Computed values

* TiPt6Sn (No. 225): linear response in r2SCAN electron-phonon coupling λ in r2SCAN 0.14
* LiTa4C4 (No. 87): linear response in r2SCAN electron-phonon coupling λ in r2SCAN 0.44
* Zr4Al2C5 (No. 164): linear response in r2SCAN electron-phonon coupling λ in r2SCAN 1.00
* Ac3Pd4 (No. 148): linear response in r2SCAN electron-phonon coupling λ in r2SCAN 0.44
* Th4OsCSb2 (P-3m1): linear response in r2SCAN electron-phonon coupling λ in r2SCAN 0.70
* vasilite (Pd16S7): linear response in r2SCAN electron-phonon coupling λ in r2SCAN 0.56
* Ac3ThBi4 (C2/m): linear response in r2SCAN electron-phonon coupling λ in r2SCAN 0.18
* YZrAl6 (No. 123): linear response in r2SCAN electron-phonon coupling λ in r2SCAN 0.31